Computed values

r²SCAN gives LiThCu4 [Cmmm] an average volume per atom of 15.5 Å³ per atom.

r²SCAN gives the (10-10) KTa6Se8 surface [P-3, #147] (slab: large) a r²SCAN adsorption energy of H of -1.27 eV.